Simulation summary

ZrPCl (space group P3m1) was studied in LDA, where its elastic constant C33 equals 42.94 GPa, its elastic constant C44 equals 10.50 GPa and its Poisson's ratio (Hill) equals 0.233.